Calculated properties

Q: What does r2SCAN give for the V_N-P_Si associate in β-silicon nitride (charge 0, on the N site with 3 Si at 1.73 to 1.74 Å, atom: N with 1 P at 1.72 Å and 2 Si at 1.74 to 1.76 Å, 1.7 Å from the defect) (remark: the vacancy's electrons may be shared out unevenly)?
A: The net Bader charge on N in the ground state is -2.23 e and the Bader charge difference Δq of N (defective minus pristine crystal) is 0.08 e.

Q: What does r²SCAN on r²SCAN+rVV10 geometries give for an N atom (in N2O; bonded to N and O) of reacted N2O (turned into CH3N2O (with CH3 from the slab, on Si)) on CH3-functionalized α-cristobalite SiO2(101) with 4.9 Si–CH3 sites/nm² (θ = 0.61 nm⁻²) (remark: other products may be lower; less sure, as electrons probably drifted into a level that the hole pulls down)?
A: The Q_Bader of N (final state, incl. core-hole charge) is -0.22 e and the change in adsorbate Bader electron population from the ground state to the core-hole state (overestimates electron transfer) is 0.41.

Q: What does r2SCAN give for P on N's site next to interstitial F in wurtzite GaN (space group P63mc) (charge -1)?
A: The N Bader charge (one atom, 3.6 Å from the defect center) is -1.62 e, the Ga Bader charge (one atom, 3.9 Å from the defect center) is 1.62 e and the N Bader charge (one atom, 4.1 Å from the defect center) is -1.61 e.

Q: What does r2SCAN give for the V_Al-Ge_Al associate in 2H-aluminum nitride (charge -2, atom: N with 3 Al at 1.79 Å, 2.1 Å from the defect)?
A: The net Bader charge on N in the ground state is -2.34 e and the Bader charge difference Δq of N (defective minus pristine crystal) is 0.07 e.

Task: estimate the r²SCAN on r²SCAN+rVV10 geometries result for a surface N atom (bonded to 3 Ti, and to Hf of the adsorbate; level with the adsorbate-free surface's top heavy atom) beside the adsorbed product of the step N-H* + Hf(NMe2)4 → N-Hf(NMe2)3* + HNMe2 on TiN(111), with a full layer of NH in the places of the next N (coverage 1.08 per nm²) (remark: an idealized termination; the product may have lower forms).
Answer: N Bader charge (ground state) -1.56 e and Q_Bader of N (final state, incl. core-hole charge) -1.35 e